DFT results

Cs2RbScF6, (110) slab, about 13 Å thick (on the ordered crystal's own axes), with Br for the outermost F by HISS+SOC => ionization potential 5.9 eV